Simulation summary

Formula	Functional	Sn-Br distance to the leaving ligand in the reactant [Å]	Total Wiberg-Mayer bond order to the leaving ligand	Relaxed force constant of the bond that breaks [N/m]	Bader charge on the leaving ligand in the reactant [e]	Electronic dissociation energy to unrelaxed fragments [kJ/mol]
the gas-phase reaction SnBr4 → SnBr3 + Br	PBE0-D3(BJ)	2.445	0.88	203	-0.44	302
the gas-phase reaction SnH3Br → SnH3 + Br	PBE0-D3(BJ)	2.482	0.89	186	-0.54	353